Simulation summary

| formula | symmetry | system | theory | remark | result |
|---|---|---|---|---|---|
| Ti2Ni3Si4 | P-3m1 | Ta_Ti defect, 1 in 8 | DFT-PBEsol | - | density of states within about 0.4 eV of the Fermi level 0.419 states/eV per atom |
| Ag9Cu9Al16In2 | Cm | far pair | DFT (r2SCAN) | - | density of states within about 0.4 eV of the Fermi level 0.283 states/eV per atom; interaction energy of the pair (negative for attraction) -0.146 eV |
| VIr6Rh | P4/mmm | Nb substituting for V, 1 in 4 | r2SCAN+SOC | - | density of states within about 0.4 eV of the Fermi level 0.879 states/eV per atom |
| Nb2V2C3 | C2/m | Cr_V defect, 25% Cr | r2SCAN+rVV10 | - | density of states within about 0.4 eV of the Fermi level 0.469 states/eV per atom |
| NbMo2Se4Te2 | - | Bi_Mo defect (next to 6 Se) in a sheet, 1 in 6 | N12 | - | density of states within about 0.4 eV of the Fermi level 0.541 states/eV per atom |
| EuCoRuSi2 | I-4m2 | - | DFT-PBEsol | - | density of states within about 0.4 eV of the Fermi level 1.595 states/eV per atom; spin polarisation near the Fermi level 69.82 %; shear modulus (Hill average) 83.05 GPa; Young's modulus (Hill average) 205.1 GPa; largest spin moment on one atom 6.622 μB; energy of mixing from EuRu2Si2 and EuCo2Si2 in the I4/mmm structure 2.416 meV/atom |
| SrZn | Pnma | neutral Zn vacancy, 32-atom cell | r2SCAN+rVV10 | - | density of states within about 0.4 eV of the Fermi level 0.824 states/eV per atom |
| YbPdCu4 | F-43m | Y_Yb defect, 1 in 4 | DFT-PBEsol | doubtful: the average over energy may be far from the value at the Fermi level itself, and can even change the other way | density of states within about 0.4 eV of the Fermi level 1.819 states/eV per atom |
| BaRh3Ge2 | P6/mmm | - | DFT-PBEsol | doubtful | density of states within about 0.4 eV of the Fermi level 0.394 states/eV per atom |
| Pt2PTe3 | P-3m1 | - | optB88-vdW | - | density of states within about 0.4 eV of the Fermi level 0.360 states/eV per atom |
| BaNb7O9 | P4/mmm | Cd_Nb defect (site 1 of 3), 1 in 14 | optB86b-vdW | doubtful | density of states within about 0.4 eV of the Fermi level 0.258 states/eV per atom |
| Ta5Ga2Si | Fmmm | neutral Ga-on-Si antisite, 32-atom cell | BLYP | - | density of states within about 0.4 eV of the Fermi level 0.462 states/eV per atom |